Computed values

Q: What does r2SCAN meta-GGA give for ScLaPS (R3m) (cell parameters taken from LaYPS)?
A: The basal-plane ρλ is 18.22 10⁻¹⁶ Ω m² and the ρ0λ along c is 19.03 10⁻¹⁶ Ω m².

Task: estimate the GGA-PBEsol result for Al4CuW (I4/mmm).
Answer: basal-plane ρλ 28.54 10⁻¹⁶ Ω m², ρ0λ along c 18.24 10⁻¹⁶ Ω m², Poisson's ratio (Hill) 0.239, longitudinal wave velocity of the polycrystalline aggregate 6.164 km/s, transverse acoustic velocity vT in polycrystalline form 3.611 km/s and elastic Debye temperature θD 459.4 K

Q: What does GGA-PBEsol give for In2AuPd (P4/mmm) (cell parameters taken from PdNiIn2)?
A: The basal-plane ρλ is 10.55 10⁻¹⁶ Ω m² and the ρ0λ along c is 11.38 10⁻¹⁶ Ω m².

Task: estimate the r2SCAN+rVV10 result for GaRuV (I4mm).
Answer: basal-plane ρλ 15.32 10⁻¹⁶ Ω m² and ρ0λ along c 20.92 10⁻¹⁶ Ω m²

Q: What does r2SCAN meta-GGA give for RuWNbTa (P4mm)?
A: The basal-plane ρλ is 16.55 10⁻¹⁶ Ω m² and the ρ0λ along c is 18.56 10⁻¹⁶ Ω m².

Q: What does GGA-PBEsol give for RhIr2 (I4/mmm) (on the lattice of RhCu2)?
A: The basal-plane ρλ is 3.376 10⁻¹⁶ Ω m² and the ρ0λ along c is 4.406 10⁻¹⁶ Ω m².

Task: estimate the GGA-PBEsol result for AgPd (P-6m2).
Answer: basal-plane ρλ 7.449 10⁻¹⁶ Ω m², ρ0λ along c 12.74 10⁻¹⁶ Ω m² and energy per atom referenced to the CuPt-type structure 13.65 meV per atom

Q: What does GGA-PBEsol give for ZnAu3W2 (P4/mmm)?
A: The basal-plane ρλ is 6.651 10⁻¹⁶ Ω m², the ρ0λ along c is 21.55 10⁻¹⁶ Ω m², the Poisson's ratio (Hill) is 0.377, the longitudinal wave velocity of the polycrystalline aggregate is 4.009 km/s, the transverse acoustic velocity vT in polycrystalline form is 1.780 km/s and the elastic Debye temperature θD is 238.5 K.

Q: What does r2SCAN meta-GGA give for ZrHf2Ru (P4mm) (on the lattice of ZrTa2Ru)?
A: The basal-plane ρλ is 7.359 10⁻¹⁶ Ω m² and the ρ0λ along c is 12.07 10⁻¹⁶ Ω m².

Task: estimate the r2SCAN meta-GGA result for BaInGe (P3m1).
Answer: basal-plane ρλ 25.20 10⁻¹⁶ Ω m² and ρ0λ along c 25.88 10⁻¹⁶ Ω m²

Task: estimate the r2SCAN meta-GGA result for ZnMgCa (I4mm).
Answer: basal-plane ρλ 13.84 10⁻¹⁶ Ω m² and ρ0λ along c 11.91 10⁻¹⁶ Ω m²

Task: estimate the GGA-PBEsol result for Rh3V2Mg (P4/mmm).
Answer: basal-plane ρλ 6.571 10⁻¹⁶ Ω m², ρ0λ along c 10.98 10⁻¹⁶ Ω m², Poisson's ratio (Hill) 0.312, longitudinal wave velocity of the polycrystalline aggregate 5.709 km/s, transverse acoustic velocity vT in polycrystalline form 2.987 km/s and elastic Debye temperature θD 414.8 K